DFT results

| crystal | system | theory | remark | result |
|---|---|---|---|---|
| S substituting for Co at the coincidence interface of Si-terminated CoSi₂(111) with N-terminated WC-type TaN(0001) | Co replaced by a solute atom 1.9 Å from the interface, coverage one solute per 0.86 nm², 7 and 12 surface cells matched, relative rotation 10.9°, TaN strained -2.2% and -2.2% | DFT-r2SCAN | not checked against measurements; an idealized interface, with no sites tried inside the TaN; a lower structure may exist; the clean interface may be only metastable | segregation energy relative to a substitutional site in bulk CoSi₂ (negative = favorable segregation) -0.97 eV |
| substitutional B on the Si site at the Si-terminated CoSi₂(111)/Ti(0001) coincidence interface | 0.86 nm² of interface per solute atom, supercell with 7:12 surface cells, rotation angle 10.9°, in-plane strains in Ti of -2.2% and -2.2% | DFT-r2SCAN | not checked against measurements; an idealized interface, with no sites tried inside the Ti; the partner has distorted; may depend strongly on the coverage; the host has moments that may be an artifact; the interface was relaxed in a higher electronic state | energy of the solute at its most stable segregation site minus that on a substitutional site in bulk CoSi₂ -1.66 eV |
| P substitution for Si at the Si-terminated CoSi₂(111) ∥ N-terminated wurtzite AlN(0001̄) CSL interface | 1 solute per 1.10 nm², 9:13 surface unit cell match, twist angle 13.9°, AlN strain 0.7% and 0.7% | DFT-PBEsol | not checked against measurements; an idealized interface, with no sites tried inside the AlN | energy of the solute at its most stable segregation site minus that on a substitutional site in bulk CoSi₂ -0.07 eV |
| Mn-on-Co substitutional defect at the Σ9 (221)/[11̄0] symmetric tilt GB in CoSi₂ (fluorite structure) | areal solute density 1/1.27 nm⁻² | DFT-r2SCAN | not checked against measurements; a lower, rearranged form isn't counted | energy of the solute at its most stable segregation site minus that on a substitutional site in bulk CoSi₂ -0.58 eV |
| P substituting for Si at the coincidence interface of Si-terminated CoSi2(111) with bcc Ta(110) | one solute atom per 1.22 nm², matched at 5:8 surface cells, rotated by 24.7°, Ta strained by 0.5% and -1.5% | DFT-PBEsol | not checked against measurements; an idealized interface, with no sites tried inside the Ta | energy of the solute at its most stable segregation site minus that on a substitutional site in bulk CoSi₂ -0.56 eV |
| substitutional Sn on the Si site at the Si-terminated CoSi₂(111)/Ru(0001) coincidence interface | Si site, d = 1.0 Å from interface, 0.86 nm²/solute atom, surface cells 7:13, twist θ = 5.2°, ε(Ru) = 2% and 2% | DFT-r2SCAN | not checked against measurements; an idealized interface, with no sites tried inside the Ru | segregation energy relative to a substitutional site in bulk CoSi₂ (negative = favorable segregation) 0.27 eV |